Computed values

When Fe7Nb4Ti2 (space group R-3m, No. 166) is calculated with DFT (PBE), the cell volume per atom is 13.9 Å3/atom.
We ran r2SCAN meta-GGA on MgZnO2 (space group P3m1) and found that its static k value is 15.7.